Simulation summary

Crystal & Symmetry & System & Method & Result \\
\hline
LaY5Ni4Au4 & P1 & - & MACE-MPA-0 (machine-learned potential) & compression modulus 76 GPa \\
PtNi2CuAl4 & P4mm & Cd dopant on an Al site (next to 6 Al and 8 Ni), 1 out of 16 & GGA-PBEsol & N(E) within ~0.4 eV of EF 0.358 states/eV per atom \\